First-principles data

ligand exchange between MoBr4 and SiH3N(CH3)2 to give Mo(N(CH3)2)Br3 and SiH3Br in the gas phase
functional: ωB97M-V//ωB97X-D3(BJ)
remark: not checked against measurements; a lower saddle may exist
TS enthalpy relative to isolated reactants (triplet surface, T = 298 K): -3.5 kJ/mol

gas-phase protolytic ligand exchange between HfCl4 and HN(CH3)2 forming Hf(N(CH3)2)Cl3 and HCl
functional: PW6B95-D3(BJ)//ωB97X-D3(BJ)
remark: the same calculation in ωB97M-V missed its lab check on activation energies; the saddle lies below the separated products
enthalpy of activation at 298 K (singlet pathway, from separated reactants): 57.0 kJ/mol

the gas-phase protolysis Ga(C2H5)(NH2)2 + NH3 → Ga(NH2)3 + C2H6
functional: r2SCAN-D4//ωB97X-D3(BJ)
remark: the same calculation in ωB97M-V missed its lab check on activation energies
enthalpy of activation at 298 K (singlet pathway, from separated reactants): 87.5 kJ/mol

gas-phase protolysis Ir(acac)3 + HI → Ir(acac)2I + Hacac, Hacac: acetylacetone (enol), acac: acetylacetonate
functional: PW6B95-D3(BJ)//ωB97X-D3(BJ)
remark: the same calculation in ωB97M-V missed its lab check on activation energies
enthalpy of activation at 298 K (singlet pathway, from separated reactants): 88.6 kJ/mol

gas-phase conversion of Ta(NH2)2I3 to Ta(NH2)3I2 via protonolysis by NH3 with release of HI
functional: r2SCAN-D4//ωB97X-D3(BJ)
remark: the same calculation in ωB97M-V missed its lab check on activation energies; the saddle lies below the separated products
enthalpy of activation at 298 K (singlet pathway, from separated reactants): 7.9 kJ/mol

the gas-phase oxidative addition RhH(PF3)3 + Si2H6 → RhH(SiH3)2(PF3)3
functional: PBE0-D3(BJ)//ωB97X-D3(BJ)
remark: the same calculation in ωB97M-V missed its lab check on activation energies
enthalpy of activation at 298 K (singlet pathway, from separated reactants): -7.0 kJ/mol

ligand exchange Sn(N(CH3)2)4 + Al(CH3)3 → Sn(N(CH3)2)3(CH3) + Al(N(CH3)2)(CH3)2 in the gas phase
functional: PBE0-D3(BJ)//ωB97X-D3(BJ)
remark: not checked against measurements
enthalpy of activation at 298 K (singlet pathway, from separated reactants): -55.9 kJ/mol

formation of WO(SiF3)F3 from WOF4 and SiF2 via gas-phase insertion
functional: ωB97M-V//ωB97X-D3(BJ)
remark: this method missed its lab check on activation energies
enthalpy of activation at 298 K (singlet pathway, from separated reactants): -2.1 kJ/mol

gas-phase protolysis WH2Cp2 + CH3SH → WH(CH3S)Cp2 + H2
functional: r2SCAN-D4//ωB97X-D3(BJ)
remark: the same calculation in ωB97M-V missed its lab check on activation energies
enthalpy of activation at 298 K (singlet pathway, from separated reactants): 190.0 kJ/mol

the gas-phase protolysis WHCl4 + H2 → WH2Cl3 + HCl
functional: CCSD(T)//ωB97X-D3(BJ) (ωB97X-V for some structures)
remark: the same calculation in ωB97M-V missed its lab check on activation energies; strong spin-orbit coupling is left out; its basis overbinds saddles with such heavy atoms, so the barrier is probably too low
doublet TS enthalpy relative to isolated reactants (T = 298 K): 85.6 kJ/mol

the gas-phase oxidative addition Pt(CH2CHCH2)2 + SiHCl3 → PtH(CH2CHCH2)2(SiCl3)
functional: r2SCAN-D4//ωB97X-D3(BJ)
remark: the same calculation in ωB97M-V missed its lab check on activation energies
enthalpy of activation at 298 K (singlet pathway, from separated reactants): 28.0 kJ/mol

the gas-phase abstraction V(N(CH3)2)4 + CH3 → V(CH3NCH2)(N(CH3)2)3 + CH4
functional: ωB97M-V//ωB97X-D3(BJ)
remark: this method missed its lab check on activation energies
TS enthalpy relative to isolated reactants (triplet surface, T = 298 K): 29.4 kJ/mol